In the lab, bulk As2Zn (P21/c) shows a band gap of 0.9 eV (298 K). PBEsol+D3(BJ) predicts that tetragonal As2Zn(001) surface [#96] (19.3 Å slab) has a calculated band-gap energy of 1.07 eV.
SevenNet-l3i5 (machine-learned potential) gives a neutral Pt vacancy (5-fold site) in tetragonal AuGa4Pt3Y2 [#115] (30-atom supercell, elemental reference states) a formation energy E_f of 1.98 eV.
GGA-PBEsol predicts that monoclinic Ca2LaO6Ta [#12] has a mean atomic volume of 14.1 A^3/atom.
vdW-DF-C09 gives a Cd-for-Sn substitution in La2O7Sn2 pyrochlore (1/8 substitution) (remark: doubtful: it includes the strain energy of another functional's geometry) a substitution energy E_sub of 4.68 eV.